Crystal, Symmetry, Method, Result
C10H18Cl4CoN2O2, P-1, r²SCAN+rVV10, NN H–O separation 0.97 Å; NN N–H separation 1.03 Å; NN H–C separation 1.08 Å; NN C–O separation 1.35 Å; closest C–C contact distance 1.39 Å; NN H–Cl separation 2.13 Å
RuSbP, Pmn21, r2SCAN meta-GGA, computed minimum direct band gap with spin-orbit coupling 0.88 eV